Calculated properties

compound; space group; case; functional; remark; result
Bi8O8TeSe3; C2/m; -; DFT-PBEsol; -; "average nearest-neighbor distance around Se (CN = 20) 3.551 Å; average nearest-neighbor distance around Te (CN = 20) 3.558 Å"
Si4C3Sn; Pm; -; PET-MAD-S 1.6 (machine-learned potential); -; enthalpy of formation 0.59 eV atom⁻¹
Al2Cu intermetallic; C2/m; -; DFT-PBE; -; DOS within ~0.2 eV of E_F 0.298 states/eV per atom
PdNiGeSi; Pmm2; -; MACE-MPA-0 (machine-learned potential); -; enthalpy of formation -0.33 eV atom⁻¹
Sb2SeTe2; R3m; sheet, 1 layer; r2SCAN+D3(BJ); doubtful; ionization potential (IP) 5.02 eV
Mn3Fe3Sb2P; P-6; -; DFT-PBEsol; doubtful: it relaxed to a cell whose proportions differ from the given one's by over 8%; enthalpy of formation -0.10 eV atom⁻¹
BiSb5Te9; P1; neutral bismuth-on-antimony antisite (site 4 of 5), 30-atom cell, from the pure elements; PBE+D3(BJ); -; energy of formation -0.25 eV
VNiF (vanadium nickel fluoride); R3m; -; DFT-PBE; -; theoretical energy gap 0.00 eV
HfZrSe4 (hafnium zirconium selenide); I-4m2; (100) surface plane, 10.5 Å film; DFT-PBEsol; -; E_surf 0.31 J m⁻²
YNi2Si2; I4/mmm; (100) surface, 5.9 Å film; DFT-PBEsol; -; E_surf 2.02 J m⁻²
TiSi2 (titanium silicide); C2/c; aluminum substitutional on silicon (12-fold site), 1 in 20; PET-OMAD-S (machine-learned potential); -; substitutional energy 0.33 eV
Mo4SSeTe6; Pm; -; PBE+D3(BJ); -; average layer-to-layer distance 13.05 Å
PtNiCuAl3 intermetallic; P4mm; neutral missing platinum atom, 24-atom cell; DFT (LDA); -; DOS within ~0.4 eV of E_F 0.291 states/eV per atom
B2 CoFe; Pm-3m; (110) surface, 12.1 Å film; DFT-PBE; -; E_surf 2.30 J m⁻²
W3MoS2Se6; P3m1; -; HSE06@PBE; -; "theoretical width of the largest electronic gap close to E_F 1.115 eV; theoretical energy gap between occupied and unoccupied states 1.115 eV"
RuRh intermetallic; P-6m2; -; DFT-PBEsol; -; theoretical energy gap 0.00 eV